DFT results

| compound | system | functional | remark | log10 of the forward rate constant in s⁻¹ (200 °C) | log10 of the forward rate constant in s⁻¹ (300 °C) | log10 of the forward rate constant in s⁻¹ (400 °C) |
|---|---|---|---|---|---|---|
| reaction H2* → 2 H* on Al-terminated γ-TiAl(110) precovered with 11.0 Cl per nm² | slab area 1.37 × 10⁻¹⁴ cm² per cell | harmonic transition-state theory on RPBE//rev-vdW-DF2 | the surface itself rearranges; the layer rearranges into a lower form than its reference; the layer has a lower arrangement that the search missed; the barrier may be too high, as the path starts above the reactants' lowest state; counts from the reactant's rearranged layer; the top may be too high, as its layer is in a higher form than the reactant's; may include a further rebuilding of the surface; the layer is metastable; the saddle is mainly another motion than the bond's breaking | -9.9 | -6.3 | -3.9 |